{"compound": "LaCoGa2", "space_group": "Cmmm", "method": "DFT-r2SCAN", "shear modulus [GPa]": 43.6, "Young's modulus E [GPa]": 112, "Poisson's ratio ν": 0.28, "density [g cm⁻³]": 7.01, "inverse volume compressibility [GPa]": 83.9, "universal anisotropy": 0.14}
{"compound": "BaSr2SnO5", "space_group": "Immm", "method": "r²SCAN shifted to the HSE06 gap", "refractive index for 589 nm light polarised parallel to the a-axis": 1.92, "RI at 589 nm (along b)": 1.90, "c-axis refractive index at 589 nm": 1.92}
{"compound": "BiMgCoO5", "space_group": "P2_1/c", "method": "r²SCAN+U", "occupation n_2p per O atom": 5.1, "occupied O 2p band centre relative to the VBM [eV]": -2.43}
{"compound": "Ce2SnS5", "space_group": "Pbam", "method": "DFT-r2SCAN", "total magnetic moment per atom [Bohr magnetons per atom]": 0.24}